## Fm-3m YB12(110) on R-3c Cr2O3(01-12)
r2SCAN+rVV10 results
shortest distance across the interface: 1.44 Å
interfacial dipole: 1.52 eV

## orthorhombic CuTe(001)/cubic KBr(110) junction, coincidence cell 3
r2SCAN+rVV10 results
shortest distance across the interface: 3.55 Å
interfacial dipole: 0.146 eV

## P6/mmm ThIr5(10-10) on Cmc21 SrBi2Ta2O9(110)
r2SCAN+rVV10 results
shortest distance across the interface: 2.10 Å
interfacial dipole: -0.220 eV

## Pmmn Cu3Sn(001) on I4mm Pb2ZrTiO6(100) [perovskite (110)]
r2SCAN+rVV10 results
shortest distance across the interface: 2.00 Å

## fcc Al(100)/sillenite Bi12SiO20(110) junction, coincidence cell 2
r2SCAN+rVV10 results
shortest distance across the interface: 1.75 Å
interfacial dipole: 0.608 eV

## Fm-3m Cu(100) on P4/ncc Sr3SiO5(100)
r2SCAN+rVV10 results
shortest distance across the interface: 2.07 Å
interfacial dipole: 2.67 eV

## Fddd RuGa2(010) on P41212 SiO2(101)
r2SCAN+rVV10 results
shortest distance across the interface: 1.88 Å
interfacial dipole: -2.57 eV

## β-WP2(021)/tetragonal InGaSb2(100) [zincblende (110)] junction
r2SCAN+rVV10 results
shortest distance across the interface: 2.37 Å
interfacial dipole: 0.915 eV

## P-3m1 TiSe2(0001) on Fm-3m AgCl(110)
r2SCAN+rVV10 results
shortest distance across the interface: 2.68 Å
interfacial dipole: -0.853 eV

## cubic K2Pt(110)/trigonal SiO2(10-10) junction
r2SCAN+rVV10 results
shortest distance across the interface: 2.22 Å

## L12 HfIr3(100)/orthorhombic Sr3Sn2O7(100) junction
r2SCAN+rVV10 results
shortest distance across the interface: 2.09 Å
interfacial dipole: 3.53 eV

## L10 MnPt(101)/tetragonal GeO2(100) junction
r2SCAN+rVV10 results
shortest distance across the interface: 1.87 Å
interfacial dipole: -2.01 eV

## rhombohedral Ni3S2(10-11)/rhombohedral Ca2PI(10-14) junction
r2SCAN+rVV10 results
shortest distance across the interface: 2.23 Å
interfacial dipole: 1.09 eV

## Fm-3m ScSb(100) on I41/a BaMoO4(001), fit 2
r2SCAN+rVV10 results
shortest distance across the interface: 2.07 Å
interfacial dipole: 1.03 eV

## hexagonal YB2(10-10)/orthorhombic Cd2GeAs4(100) junction
r2SCAN+rVV10 results
shortest distance across the interface: 2.05 Å
interfacial dipole: 0.739 eV

## Fd-3m C(110) on Pnma SrCO3(101), fit 3
r2SCAN+rVV10 results
shortest distance across the interface: 1.49 Å

## P63/mmc Re(0001) on P42/nmc ZrO2(101)
r2SCAN+rVV10 results
shortest distance across the interface: 2.19 Å
interfacial dipole: 0.833 eV

## rhombohedral Pt3Te4(0001)/monoclinic Ta2O5(110) junction
r2SCAN+rVV10 results
shortest distance across the interface: 2.96 Å
interfacial dipole: -0.797 eV

## tetragonal CoSn2(101)/cubic MgRh2O4(110) junction
r2SCAN+rVV10 results
shortest distance across the interface: 1.94 Å
interfacial dipole: -0.206 eV

## orthorhombic Cu2SnTe3(101)/tetragonal BaO2(001) junction
r2SCAN+rVV10 results
shortest distance across the interface: 1.92 Å
interfacial dipole: 0.612 eV

## P-3m1 Co2AlSi2(01-11) on I4/mmm BaO2(001)
r2SCAN+rVV10 results
shortest distance across the interface: 1.63 Å
interfacial dipole: 0.0580 eV

## fcc Au(100)/PbFCl-type CaHBr(001) junction
r2SCAN+rVV10 results
shortest distance across the interface: 3.14 Å
interfacial dipole: 0.643 eV

## I41/amd Sn(100) on R-3m CuRhO2(01-12)
r2SCAN+rVV10 results
shortest distance across the interface: 2.19 Å
interfacial dipole: -0.750 eV

## hexagonal AlB2(10-11)/rhombohedral KLaO2(10-14) junction
r2SCAN+rVV10 results
shortest distance across the interface: 1.74 Å
interfacial dipole: 2.25 eV

## hexagonal NbSe2(0001)/monoclinic In2Ge2O7(110) junction
r2SCAN+rVV10 results
shortest distance across the interface: 2.79 Å
interfacial dipole: -0.459 eV

## pyrite-type PdAs2(100)/rhombohedral NaLuS2(10-14) junction
r2SCAN+rVV10 results
shortest distance across the interface: 2.38 Å
interfacial dipole: 0.658 eV

## tetragonal WSi2(001)/skutterudite IrSb3(110) junction
r2SCAN+rVV10 results
shortest distance across the interface: 2.25 Å

## bcc Cr(100)/tetragonal PbClF(001) junction
r2SCAN+rVV10 results
shortest distance across the interface: 2.53 Å
interfacial dipole: 0.100 eV

## Pm-3m MgAu(111) on P-3m1 CaI2(0001)
r2SCAN+rVV10 results
shortest distance across the interface: 3.42 Å
interfacial dipole: 0.555 eV

## hexagonal Ti(0001)/orthorhombic CaB2O4(101) junction
r2SCAN+rVV10 results
shortest distance across the interface: 1.98 Å
interfacial dipole: 1.74 eV

## P63/mmc Ti2AlN(0001) on R-3 ZnGeO3(0001)
r2SCAN+rVV10 results
shortest distance across the interface: 2.34 Å
interfacial dipole: 2.04 eV

## P-6m2 TaN(10-11) on R-3m NaTmS2(10-14)
r2SCAN+rVV10 results
shortest distance across the interface: 2.47 Å
interfacial dipole: 1.26 eV